First-principles data

V_Si near the interface of Si0.5Ge0.5 grown pseudomorphically on Si(001), at a depth of 2.1 Å in the Si0.5Ge0.5 from interface 1, with 2 Ge + 2 Si as nearest neighbors | TASK (remark: one site in one model; the same calculation in HSE06 missed its lab check) | transition level above valence band of Si0.5Ge0.5 (-1/-2): 0.22 eV